r2SCAN meta-GGA predicts that Au at the coincidence interface of Cu(111) with bcc Ta(110) (ground-state site, 1 solute atom / 0.78 nm², 14:10 surface-cell match, in-plane rotation 10.2°, strain in Ta 3.1% and -2.7%) (remark: an idealized interface, with no sites tried inside the Ta) has a shortest Au-Cu distance from the solute of 2.56 Å, a shortest Au-Ta distance from the solute of 2.70 Å, a Bader charge of the Au solute of -0.90 e and a Voronoi volume of the Au solute of 14.1 Å³.